According to TASK on r2SCAN geometries, cubic BN (F-43m) with C on 1.56% of the B sites (1.3×10²¹ cm⁻³) (periodic array of neutral dopants, at the undoped r2SCAN lattice, site symmetry 3m, no spin-orbit coupling) (remark: not checked against measurements) has a calculated average energy of the spin-majority C p gap state, referenced to the valence-band maximum of 3.56 eV, a calculated bottom of the majority-spin carbon p level in the gap above the valence band edge of 3.36 eV, a calculated top of the majority-spin C p level in the gap above the valence band edge of 3.64 eV, an electron occupancy of the spin-up (majority) C p level in the gap of 100 % and a C-projected weight of the majority-spin C p level within the bandgap of 45 %.
At the HSE06 on r2SCAN geometries level, heavily carbon-doped AlN (P63mc, 6.25% of the aluminum replaced, 3.0×10²¹ dopant atoms/cm³) (periodic charge-neutral dopants, lattice of the undoped crystal from r2SCAN, site point group m, no spin-orbit coupling) (remark: not checked against measurements) shows a calculated average energy of the spin-majority C p gap state, referenced to the valence-band maximum of 2.99 eV, a calculated bottom of the majority-spin carbon p level in the gap above the valence band edge of 2.83 eV, a calculated top of the majority-spin C p level in the gap above the valence band edge of 3.10 eV, an electron occupancy of the spin-up (majority) C p level in the gap of 100 % and a C-projected weight of the majority-spin C p level within the bandgap of 48 %.